Computed values

r2SCAN gives an O atom (bonded to 2 In and 2 Zn; 3.09 Å from the defect) at interstitial H (charge -1; as H on metal; nearest metals In at 1.8 Å, In at 2.2 Å, Ga at 2.7 Å, Zn at 2.8 Å and Ga at 2.9 Å) in a-InGaZnO (In:Ga:Zn = 2:1:2) (remark: not checked against measurements; a learned potential made the glass; usually not the lowest form at this charge; without the cell's charged background, about 0.2 eV higher per unit of positive charge; with the core hole its sign may differ) an O 1s binding energy shift in the initial-state approximation, relative to the O mean in the pristine film of -0.22 eV and an initial-state contribution to the O 1s binding energy shift, referenced to the same atom with no defect present of -0.12 eV. r2SCAN predicts that an O atom (bonded to 3 In and 1 Ga; to 2 In and 1 Ga without the defect; 3.04 Å from the defect) at an O vacancy with one H 3.4 Å away (charge -1; as H on metal; the missing O was bonded to 3 In and 1 Zn; the metals nearest to the vacant site are Ga at 1.6 Å, In at 1.7 Å, In at 2.4 Å, Zn at 3.0 Å and In at 3.6 Å) in a-InGaZnO (In:Ga:Zn = 2:1:1) (remark: not checked against measurements; a learned potential made the glass; metals trap two of the electrons, and in HSE06 such forms are almost never as stable as charge +1; without the cell's charged background, about 0.2 eV higher per unit of positive charge; with the core hole its sign may differ) has an O 1s binding energy shift in the initial-state approximation, relative to the O mean in the pristine film of 0.46 eV and an initial-state contribution to the O 1s binding energy shift, referenced to the same atom with no defect present of 0.03 eV. r2SCAN gives an O atom (bonded to 2 Ga and 2 Zn; 3.44 Å from the defect) at an O vacancy holding one H (charge +1; as H on metal; the missing O was bonded to 1 Ga and 3 Zn; nearest metals Zn at 1.6 Å, Ga at 2.3 Å, Zn at 2.5 Å, Ga at 3.0 Å and Zn at 3.2 Å) in a-InGaZnO (In:Ga:Zn = 1:3:6) (remark: not checked against measurements; a learned potential made the glass; without the cell's charged background, about 0.2 eV higher per unit of positive charge; with the core hole its sign may differ) an O 1s binding energy shift in the initial-state approximation, relative to the O mean in the pristine film of 0.42 eV and an initial-state contribution to the O 1s binding energy shift, referenced to the same atom with no defect present of -0.06 eV. r2SCAN predicts that an O atom (bonded to 1 In and 2 Zn; 3.87 Å from the defect) at an O vacancy holding one H (charge +1; as H on metal; the missing O was bonded to 3 In; nearest metals In at 2.1 Å, In at 2.2 Å, In at 2.6 Å, Ga at 2.7 Å and Ga at 3.2 Å) in a-InGaZnO (In:Ga:Zn = 2:1:3) (remark: not checked against measurements; a learned potential made the glass; without the cell's charged background, about 0.2 eV higher per unit of positive charge; with the core hole its sign may differ) has an O 1s binding energy shift in the initial-state approximation, relative to the O mean in the pristine film of -0.02 eV and an initial-state contribution to the O 1s binding energy shift, referenced to the same atom with no defect present of 0.06 eV. r2SCAN predicts that an O atom (bonded to 2 In and 1 Ga; to 2 In, 1 Ga and 1 Zn without the defect; 2.58 Å from the defect) at an O vacancy holding one H (charge -1; as H on metal; the missing O was bonded to 1 In, 1 Ga and 1 Zn; nearest metals In at 1.9 Å, Ga at 2.0 Å, Zn at 2.4 Å, In at 2.5 Å and Ga at 3.0 Å) in a-InGaZnO (In:Ga:Zn = 3:2:1) (remark: not checked against measurements; a learned potential made the glass; it may ionize in a larger cell; metals trap two of the electrons, and in HSE06 such forms are almost never as stable as charge +1; includes a lasting rearrangement of the glass; without the cell's charged background, about 0.2 eV higher per unit of positive charge; with the core hole its sign may differ) has an O 1s binding energy shift in the initial-state approximation, relative to the O mean in the pristine film of -0.36 eV and an initial-state contribution to the O 1s binding energy shift, referenced to the same atom with no defect present of -0.40 eV. r2SCAN gives an O atom (bonded to 3 Ga; 3.17 Å from the defect) at interstitial H (charge +1; as a hydroxyl; nearest metals Ga at 2.5 Å, Ga at 2.6 Å, Ga at 2.8 Å, Ga at 2.9 Å and In at 3.1 Å) in In-Ga-O in the amorphous phase (In:Ga at. ratio 1:2) (remark: not checked against measurements; a learned potential made the glass; includes a lasting rearrangement of the glass; without the cell's charged background, about 0.2 eV higher per unit of positive charge; with the core hole its sign may differ) an O 1s binding energy shift in the initial-state approximation, relative to the O mean in the pristine film of 0.25 eV and an initial-state contribution to the O 1s binding energy shift, referenced to the same atom with no defect present of -0.04 eV. r2SCAN predicts that an O atom (bonded to 1 Ga and 2 Zn; 3.22 Å from the defect) at an O vacancy holding one H (charge -1; as H on metal; the missing O was bonded to 1 Ga and 3 Zn; nearest metals Zn at 1.8 Å, Zn at 1.9 Å, Ga at 2.3 Å, Zn at 2.4 Å and Zn at 3.3 Å) in amorphous Ga-Zn oxide (Ga:Zn = 1:2) (remark: not checked against measurements; a learned potential made the glass; metals trap two of the electrons, and in HSE06 such forms are almost never as stable as charge +1; includes a lasting rearrangement of the glass; without the cell's charged background, about 0.2 eV higher per unit of positive charge; with the core hole its sign may differ) has an O 1s binding energy shift in the initial-state approximation, relative to the O mean in the pristine film of -0.18 eV and an initial-state contribution to the O 1s binding energy shift, referenced to the same atom with no defect present of -0.10 eV. r2SCAN gives an O atom (bonded to 1 Ga and 2 Zn; 3.11 Å from the defect) at an O vacancy (charge +2; the missing O was bonded to 3 Ga; nearest metals Ga at 1.9 Å, Ga at 2.1 Å, Ga at 2.4 Å, Ga at 3.3 Å and Ga at 3.3 Å) in a-InGaZnO (In:Ga:Zn = 1:3:2) (remark: not checked against measurements; a learned potential made the glass; includes a lasting rearrangement of the glass; without the cell's charged background, about 0.2 eV higher per unit of positive charge; with the core hole its sign may differ) an O 1s binding energy shift in the initial-state approximation, relative to the O mean in the pristine film of -0.36 eV and an initial-state contribution to the O 1s binding energy shift, referenced to the same atom with no defect present of -0.21 eV. r2SCAN gives an O atom (bonded to 1 In and 2 Ga; 2.82 Å from the defect) at an O vacancy (charge 0; the missing O was bonded to 1 In and 2 Ga; nearest metals In at 1.4 Å, Ga at 1.5 Å, Ga at 2.5 Å, In at 3.4 Å and Ga at 3.6 Å) in In-Ga-O in the amorphous phase (In:Ga at. ratio 1:5) (remark: not checked against measurements; a learned potential made the glass; with the core hole its sign may differ) an O 1s binding energy shift in the initial-state approximation, relative to the O mean in the pristine film of -0.05 eV and an initial-state contribution to the O 1s binding energy shift, referenced to the same atom with no defect present of 0.13 eV. r2SCAN predicts that an O atom (bonded to 1 In and 2 Ga; 3.38 Å from the defect) at an O vacancy (charge 0; the missing O was bonded to 2 Ga and 1 Zn; nearest metals Ga at 1.5 Å, Ga at 1.6 Å, Zn at 2.7 Å, Ga at 3.0 Å and Ga at 3.5 Å) in a-InGaZnO (In:Ga:Zn = 1:4:1) (remark: not checked against measurements; a learned potential made the glass; with the core hole its sign may differ) has an O 1s binding energy shift in the initial-state approximation, relative to the O mean in the pristine film of 0.03 eV and an initial-state contribution to the O 1s binding energy shift, referenced to the same atom with no defect present of -0.28 eV. r2SCAN predicts that an O atom (bonded to 3 In; 2.98 Å from the defect) at an O vacancy holding two H (charge 0; as two H on metals; the missing O was bonded to 3 In; nearest metals In at 2.0 Å, In at 2.3 Å, In at 2.5 Å, Zn at 2.9 Å and In at 3.4 Å) in In-Zn-O in the amorphous phase (In:Zn at. ratio 5:1) (remark: not checked against measurements; a learned potential made the glass; with the core hole its sign may differ) has an O 1s binding energy shift in the initial-state approximation, relative to the O mean in the pristine film of -0.27 eV and an initial-state contribution to the O 1s binding energy shift, referenced to the same atom with no defect present of -0.17 eV. r2SCAN gives an O atom (bonded to 1 In and 3 Zn; to 2 In and 2 Zn without the defect; 2.90 Å from the defect) at interstitial H (charge -1; as a hydroxyl; nearest metals Zn at 2.2 Å, Zn at 2.2 Å, Zn at 2.6 Å, In at 2.7 Å and In at 2.9 Å) in In-Zn-O in the amorphous phase (In:Zn at. ratio 1:2) (remark: not checked against measurements; a learned potential made the glass; it may ionize in a larger cell; metals trap two of the electrons, and in HSE06 such forms are almost never as stable as charge +1; without the cell's charged background, about 0.2 eV higher per unit of positive charge; with the core hole its sign may differ) an O 1s binding energy shift in the initial-state approximation, relative to the O mean in the pristine film of -0.04 eV and an initial-state contribution to the O 1s binding energy shift, referenced to the same atom with no defect present of -0.62 eV. r2SCAN predicts that an O atom (bonded to 2 Ga and 1 Zn; 2.88 Å from the defect) at an O vacancy holding two H (charge +2; as one H on metal and a hydroxyl; the missing O was bonded to 2 Ga and 1 Zn; nearest metals Ga at 1.8 Å, Zn at 2.2 Å, Ga at 2.9 Å, Zn at 3.1 Å and Ga at 3.2 Å) in Ga-Zn-O in the amorphous phase (Ga:Zn at. ratio 1:1) (remark: not checked against measurements; a learned potential made the glass; without the cell's charged background, about 0.2 eV higher per unit of positive charge; with the core hole its sign may differ) has an O 1s binding energy shift in the initial-state approximation, relative to the O mean in the pristine film of 0.08 eV and an initial-state contribution to the O 1s binding energy shift, referenced to the same atom with no defect present of 0.16 eV. r2SCAN gives an O atom (bonded to 1 In and 3 Zn; to 1 In and 2 Zn without the defect; 2.78 Å from the defect) at interstitial H (charge -1; as a hydroxyl; nearest metals Zn at 2.4 Å, Zn at 2.4 Å, Zn at 2.6 Å, Zn at 2.8 Å and In at 2.9 Å) in In-Zn-O in the amorphous phase (In:Zn at. ratio 1:5) (remark: not checked against measurements; a learned potential made the glass; it may ionize in a larger cell; metals trap two of the electrons, and in HSE06 such forms are almost never as stable as charge +1; without the cell's charged background, about 0.2 eV higher per unit of positive charge; with the core hole its sign may differ) an O 1s binding energy shift in the initial-state approximation, relative to the O mean in the pristine film of 0.21 eV and an initial-state contribution to the O 1s binding energy shift, referenced to the same atom with no defect present of 0.29 eV. r2SCAN gives an O atom (bonded to 2 Ga and 2 Zn; to 1 Ga and 2 Zn without the defect; 3.29 Å from the defect) at an O vacancy holding one H (charge -1; as H on metal; the missing O was bonded to 3 Ga; nearest metals Ga at 1.2 Å, Ga at 1.8 Å, Ga at 2.8 Å, Ga at 2.9 Å and Zn at 3.5 Å) in Ga-Zn-O in the amorphous phase (Ga:Zn at. ratio 2:1) (remark: not checked against measurements; a learned potential made the glass; metals trap two of the electrons; without the cell's charged background, about 0.2 eV higher per unit of positive charge; with the core hole its sign may differ) an O 1s binding energy shift in the initial-state approximation, relative to the O mean in the pristine film of -0.06 eV and an initial-state contribution to the O 1s binding energy shift, referenced to the same atom with no defect present of 0.20 eV. r2SCAN gives an O atom (bonded to 2 In and 2 Zn; to 3 In and 1 Zn without the defect; 3.35 Å from the defect) at an O vacancy with one H 3.7 Å away (charge +1; as H on metal; the missing O was bonded to 3 In and 1 Zn; the metals nearest to the vacant site are Zn at 1.6 Å, In at 2.1 Å, In at 2.6 Å, Zn at 3.0 Å and In at 3.0 Å) in amorphous In-Ga-Zn oxide (In:Ga:Zn = 5:1:3) (remark: not checked against measurements; a learned potential made the glass; without the cell's charged background, about 0.2 eV higher per unit of positive charge; with the core hole its sign may differ) an O 1s binding energy shift in the initial-state approximation, relative to the O mean in the pristine film of -0.55 eV and an initial-state contribution to the O 1s binding energy shift, referenced to the same atom with no defect present of -0.29 eV. r2SCAN gives an O atom (neighbours Zn at 2.10 Å (which has 4 O), In at 2.19 Å (5 O), Zn at 2.21 Å (5 O), In at 2.30 Å (6 O); 2.35 Å from the defect) at an O vacancy (charge +2; the missing O was bonded to 2 In and 2 Zn; nearest metals Zn at 2.1 Å, In at 2.3 Å, Zn at 2.5 Å, In at 3.0 Å and In at 3.6 Å) in amorphous In-Zn oxide (In:Zn = 1:1) (remark: not checked against measurements; a learned potential made the glass; includes a lasting rearrangement of the glass; without the cell's charged background, about 0.2 eV higher per unit of positive charge; with the core hole its sign may differ) an O 1s binding energy shift in the initial-state approximation, relative to the O mean in the pristine film of 0.53 eV and an initial-state contribution to the O 1s binding energy shift, referenced to the same atom with no defect present of 0.88 eV. r2SCAN gives an O atom (bonded to 2 Ga and 1 Zn; to 2 In and 1 Ga without the defect; 1.74 Å from the defect) at an O vacancy holding one H (charge +1; as H on metal; the missing O was bonded to 2 Ga and 1 Zn; nearest metals Ga at 1.7 Å, Ga at 1.7 Å, Zn at 2.6 Å, Ga at 3.5 Å and Zn at 3.5 Å) in a-InGaZnO (In:Ga:Zn = 2:3:1) (remark: not checked against measurements; a learned potential made the glass; includes a lasting rearrangement of the glass; without the cell's charged background, about 0.2 eV higher per unit of positive charge; with the core hole its sign may differ) an O 1s binding energy shift in the initial-state approximation, relative to the O mean in the pristine film of 0.08 eV and an initial-state contribution to the O 1s binding energy shift, referenced to the same atom with no defect present of 0.25 eV. r2SCAN gives an O atom (bonded to 3 Ga; 3.51 Å from the defect) at an O vacancy with one H 2.1 Å away (charge -1; as H on metal; the missing O was bonded to 3 Ga; the metals nearest to the vacant site are Ga at 1.4 Å, Ga at 1.6 Å, Ga at 2.2 Å, Ga at 3.2 Å and Ga at 3.6 Å) in Ga2O3 in the amorphous phase (remark: not checked against measurements; a learned potential made the glass; metals trap two of the electrons; without the cell's charged background, about 0.2 eV higher per unit of positive charge; with the core hole its sign may differ) an O 1s binding energy shift in the initial-state approximation, relative to the O mean in the pristine film of -0.41 eV and an initial-state contribution to the O 1s binding energy shift, referenced to the same atom with no defect present of -0.04 eV. r2SCAN predicts that an O atom (bonded to 2 In and 2 Zn; 3.70 Å from the defect) at an O vacancy holding one H (charge -1; as H on metal; the missing O was bonded to 1 In and 3 Zn; nearest metals Zn at 1.9 Å, Zn at 2.1 Å, Zn at 2.1 Å, In at 2.2 Å and Zn at 3.1 Å) in In-Zn-O in the amorphous phase (In:Zn at. ratio 1:3) (remark: not checked against measurements; a learned potential made the glass; it may ionize in a larger cell; metals trap two of the electrons, and in HSE06 such forms are almost never as stable as charge +1; without the cell's charged background, about 0.2 eV higher per unit of positive charge; with the core hole its sign may differ) has an O 1s binding energy shift in the initial-state approximation, relative to the O mean in the pristine film of 0.14 eV and an initial-state contribution to the O 1s binding energy shift, referenced to the same atom with no defect present of 0.02 eV. r2SCAN gives an O atom (bonded to 3 In and 1 Ga; 3.54 Å from the defect) at interstitial H (charge +1; as a hydroxyl; nearest metals In at 2.4 Å, In at 2.6 Å, In at 2.6 Å, In at 2.8 Å and In at 2.9 Å) in amorphous In-Ga oxide (In:Ga = 3:1) (remark: not checked against measurements; a learned potential made the glass; without the cell's charged background, about 0.2 eV higher per unit of positive charge; with the core hole its sign may differ) an O 1s binding energy shift in the initial-state approximation, relative to the O mean in the pristine film of 0.93 eV and an initial-state contribution to the O 1s binding energy shift, referenced to the same atom with no defect present of 0.33 eV. r2SCAN gives an O atom (bonded to 2 Ga and 2 Zn; 3.03 Å from the defect) at an O vacancy holding one H (charge +1; as H on metal; the missing O was bonded to 2 Ga and 1 Zn; nearest metals Ga at 1.6 Å, Zn at 2.6 Å, Ga at 2.7 Å, Ga at 2.9 Å and Ga at 3.1 Å) in a-InGaZnO (In:Ga:Zn = 1:2:1) (remark: not checked against measurements; a learned potential made the glass; without the cell's charged background, about 0.2 eV higher per unit of positive charge; with the core hole its sign may differ) an O 1s binding energy shift in the initial-state approximation, relative to the O mean in the pristine film of 0.18 eV and an initial-state contribution to the O 1s binding energy shift, referenced to the same atom with no defect present of 0.03 eV. r2SCAN gives an O atom (bonded to 4 In; 3.82 Å from the defect) at an O vacancy holding one H (charge +1; as H on metal; the missing O was bonded to 2 In and 1 Ga; nearest metals Ga at 2.0 Å, In at 2.3 Å, In at 2.7 Å, Zn at 3.7 Å and Ga at 3.8 Å) in amorphous In-Ga-Zn oxide (In:Ga:Zn = 10:1:1) (remark: not checked against measurements; a learned potential made the glass; without the cell's charged background, about 0.2 eV higher per unit of positive charge; with the core hole its sign may differ) an O 1s binding energy shift in the initial-state approximation, relative to the O mean in the pristine film of 0.47 eV and an initial-state contribution to the O 1s binding energy shift, referenced to the same atom with no defect present of -0.01 eV. r2SCAN predicts that an O atom (bonded to 2 Ga and 1 Zn; 3.65 Å from the defect) at interstitial H (charge -1; as a hydroxyl; nearest metals Ga at 2.4 Å, Ga at 2.6 Å, Zn at 2.7 Å, Ga at 3.0 Å and Ga at 3.2 Å) in amorphous Ga-Zn oxide (Ga:Zn = 5:1) (remark: not checked against measurements; a learned potential made the glass; metals trap two of the electrons; includes a lasting rearrangement of the glass; without the cell's charged background, about 0.2 eV higher per unit of positive charge; with the core hole its sign may differ) has an O 1s binding energy shift in the initial-state approximation, relative to the O mean in the pristine film of 0.24 eV and an initial-state contribution to the O 1s binding energy shift, referenced to the same atom with no defect present of 0.02 eV. r2SCAN gives an O atom (bonded to 1 In, 1 Ga and 1 Zn; 2.40 Å from the defect) at an O vacancy (charge +2; the missing O was bonded to 2 In and 1 Ga; nearest metals Ga at 2.1 Å, In at 2.2 Å, In at 2.3 Å, In at 3.1 Å and Zn at 3.4 Å) in a-InGaZnO (In:Ga:Zn = 3:1:1) (remark: not checked against measurements; a learned potential made the glass; without the cell's charged background, about 0.2 eV higher per unit of positive charge; with the core hole its sign may differ) an O 1s binding energy shift in the initial-state approximation, relative to the O mean in the pristine film of 0.40 eV and an initial-state contribution to the O 1s binding energy shift, referenced to the same atom with no defect present of 0.23 eV. r2SCAN gives an O atom (bonded to 2 In and 2 Zn; 2.96 Å from the defect) at an O vacancy holding two H (charge +2; as one H on metal and a hydroxyl; the missing O was bonded to 1 In and 2 Zn; nearest metals Zn at 1.9 Å, Zn at 2.0 Å, In at 2.2 Å, Zn at 2.7 Å and Zn at 3.1 Å) in amorphous In-Ga-Zn oxide (In:Ga:Zn = 5:1:6) (remark: not checked against measurements; a learned potential made the glass; without the cell's charged background, about 0.2 eV higher per unit of positive charge; with the core hole its sign may differ) an O 1s binding energy shift in the initial-state approximation, relative to the O mean in the pristine film of 0.04 eV and an initial-state contribution to the O 1s binding energy shift, referenced to the same atom with no defect present of 0.00 eV. r2SCAN predicts that an O atom (bonded to 1 Ga and 3 Zn; to 1 Ga and 2 Zn without the defect; 2.70 Å from the defect) at interstitial H (charge -1; as H on metal; nearest metals Zn at 1.7 Å, Zn at 2.0 Å, Zn at 2.4 Å, Zn at 2.5 Å and Zn at 2.9 Å) in Ga-Zn-O in the amorphous phase (Ga:Zn at. ratio 1:5) (remark: not checked against measurements; a learned potential made the glass; usually not the lowest form at this charge; without the cell's charged background, about 0.2 eV higher per unit of positive charge; with the core hole its sign may differ) has an O 1s binding energy shift in the initial-state approximation, relative to the O mean in the pristine film of 0.08 eV and an initial-state contribution to the O 1s binding energy shift, referenced to the same atom with no defect present of 0.11 eV. r2SCAN predicts that an O atom (bonded to 2 In and 1 Ga; 2.77 Å from the defect) at two interstitial H from a split H2 (charge 0; as one H on metal and a hydroxyl; the metals nearest to either H are In at 1.7 Å, Ga at 2.5 Å, In at 2.7 Å, In at 2.8 Å and In at 3.0 Å) in amorphous In-Ga oxide (In:Ga = 2:1) (remark: not checked against measurements; a learned potential made the glass; with the core hole its sign may differ) has an O 1s binding energy shift in the initial-state approximation, relative to the O mean in the pristine film of -0.48 eV and an initial-state contribution to the O 1s binding energy shift, referenced to the same atom with no defect present of 0.18 eV. r2SCAN predicts that an O atom (bonded to 1 In, 1 Ga and 2 Zn; 3.69 Å from the defect) at interstitial H (charge +1; as a hydroxyl; nearest metals Ga at 2.5 Å, Ga at 2.5 Å, In at 2.8 Å, In at 2.8 Å and Ga at 3.2 Å) in amorphous InGaZnO4 (remark: not checked against measurements; a learned potential made the glass; includes a lasting rearrangement of the glass; without the cell's charged background, about 0.2 eV higher per unit of positive charge; with the core hole its sign may differ) has an O 1s binding energy shift in the initial-state approximation, relative to the O mean in the pristine film of 0.15 eV and an initial-state contribution to the O 1s binding energy shift, referenced to the same atom with no defect present of 0.11 eV. r2SCAN predicts that an O atom (bonded to 1 In, 1 Ga and 2 Zn; 2.93 Å from the defect) at interstitial H (charge +1; as a hydroxyl; nearest metals Zn at 2.3 Å, Ga at 2.4 Å, Zn at 2.5 Å, Ga at 2.6 Å and Zn at 3.1 Å) in amorphous In-Ga-Zn oxide (In:Ga:Zn = 1:1:4) (remark: not checked against measurements; a learned potential made the glass; includes a lasting rearrangement of the glass; without the cell's charged background, about 0.2 eV higher per unit of positive charge; with the core hole its sign may differ) has an O 1s binding energy shift in the initial-state approximation, relative to the O mean in the pristine film of 0.30 eV and an initial-state contribution to the O 1s binding energy shift, referenced to the same atom with no defect present of 0.38 eV. r2SCAN gives an O atom (bonded to 2 In and 1 Ga; 2.87 Å from the defect) at an O vacancy holding two H (charge 0; as two H on metals; the missing O was bonded to 4 In; nearest metals In at 2.1 Å, In at 2.2 Å, In at 2.3 Å, In at 2.4 Å and Ga at 3.2 Å) in a-InGaZnO (In:Ga:Zn = 4:1:1) (remark: not checked against measurements; a learned potential made the glass; with the core hole its sign may differ) an O 1s binding energy shift in the initial-state approximation, relative to the O mean in the pristine film of 0.25 eV and an initial-state contribution to the O 1s binding energy shift, referenced to the same atom with no defect present of 0.02 eV.